Simulation summary

formula & system & theory & remark & result \\
\hline
amorphous 3:1:2 indium-gallium-zinc oxide & O atom (bonded to 4 In; to 3 In without the defect; 2.58 Å from the defect) at an O vacancy holding one H (charge +1; as H on metal; the missing O was bonded to 3 In; nearest metals In at 2.0 Å, In at 2.0 Å, In at 2.2 Å, Ga at 3.5 Å and Zn at 3.7 Å) & r2SCAN & not checked against measurements; a learned potential made the glass; without the cell's charged background, about 0.2 eV higher per unit of positive charge; with the core hole its sign may differ & O 1s BE shift (initial state only) vs. mean O BE of the defect-free film 0.51 eV; initial-state O 1s core-level binding energy shift relative to the same atom in the defect-free structure 0.49 eV \\
InGaZnO$_{4}$ (amorphous, low density, 4.75 g/cm³) & O atom (neighbours Ga at 1.85 Å (which has 4 O), Zn at 1.94 Å (4 O), In at 2.17 Å (5 O), In at 2.31 Å (5 O)), no defects, quench #4 & r2SCAN & not checked against measurements; a learned potential made the glass & O 1s BE shift (initial state only) vs. mean O BE of the defect-free film 0.39 eV \\